Crystal  Space group  Case  Functional  Remark  Result
In3AlP3As  P3m1  +0.75% uniaxial strain along [0001]  PET-OMat-S (machine-learned potential)  -  average volume per atom 25.8 Å³ per atom
AgTlI2  I4/mcm, No. 140  (001) biaxial strain, ε = +1%  PBEsol  doubtful  one-third of the trace of the high-frequency dielectric tensor 7.180; n_avg (long-wavelength limit, mean over directions) 2.679
ZnP4 (zinc tetraphosphide)  P2_1/c, No. 14  -  SevenNet-l3i5 (machine-learned potential)  -  incompressibility 63 GPa
KLiTa2O6  Cmmm, No. 65  -  MACE-MPA-0+D3(BJ) (machine-learned potential)  -  polycrystalline shear modulus in the Voigt-Reuss-Hill approximation 102.2 GPa; Hill Young's modulus EH 245.3 GPa; Poisson's ratio (Voigt–Reuss–Hill average) 0.200; polycrystalline longitudinal sound velocity 6.364 km/s; aggregate shear-wave velocity VS 3.897 km/s; Debye temperature from elastic wave velocities 553.0 K
SrPbTi2O6  I4mm, No. 107  -  PBEsol  doubtful  conduction-band effective mass 0.64 m_e
Sn2Ge2P2IBr  -  sheet  PBE  -  computed band-gap energy 0.96 eV
Cu6SnMoS8  Pm, No. 6  (001) biaxial strain, ε = +0.5%  PET-MAD-S 1.6 (machine-learned potential)  -  strain energy 0.349 meV/atom; half-trace of the in-plane stress tensor (compression negative) 0.590 GPa
HfSiC2  P6_3mc, No. 186  -  PBE  -  conduction-band effective mass 0.51 m_e
InGa3AsSb3  R3m  -  r²SCAN  doubtful: it includes the strain energy of another functional's geometry  E_f -0.24 eV atom⁻¹
Li4Au2InSn  R3m, No. 160  -  PBEsol  -  computed band-gap energy 0.00 eV
SbAl3N4  P-43m, No. 215  -  HSE06  -  computed band-gap energy 0.00 eV
La2Pd4Ga3Al3  P6/mmm  +2% biaxial strain in the (10-10) plane  PET-OMat-S (machine-learned potential)  -  strain energy 7.591 meV/atom; half-trace of the in-plane stress tensor (compression negative) 3.138 GPa
ScCdSi  P-6m2, No. 187  -  PET-OMat-S (machine-learned potential)  -  elastic constant C44 49.15 GPa; highest phonon frequency at q = 0 for the cell used in the calculation 266.5 cm-1; Poisson's ratio (Voigt–Reuss–Hill average) 0.350; polycrystalline longitudinal sound velocity 4.424 km/s; aggregate shear-wave velocity VS 2.124 km/s; Debye temperature from elastic wave velocities 264.8 K
La2CuTiS6  Fm-3m, No. 225  -  PBEsol  -  average volume per atom 19.7 Å³ per atom
NaSrMnF6  C2/c  -  PBE+U  -  largest atomic spin magnetic moment 3.820 Bohr magnetons
TaGe  I-4m2, No. 119  -  PBEsol  -  density of states within about 0.2 eV of the Fermi energy 0.561 states/eV per atom; average electron speed at the Fermi level 5.922 10⁵ m/s